First-principles data

- Hf6MnIn2 (P-62m): r²SCAN formation energy -0.17 eV per atom
- WFe2Pt3 (P4/mmm): r²SCAN volume 14.4 Å³ per atom